Calculated properties

- AlTa7N8 (space group Fm-3m): r2SCAN meta-GGA bulk modulus 336 GPa
- Ba1 Cu1 F1 Te1 (space group P4/nmm): r2SCAN meta-GGA bulk modulus 50 GPa
- Ir1 Mg1 O6 Sr2 (space group Fm-3m): r2SCAN meta-GGA bulk modulus 143 GPa
- Cu1 O3 V1 (space group Im-3): r2SCAN meta-GGA bulk modulus 242 GPa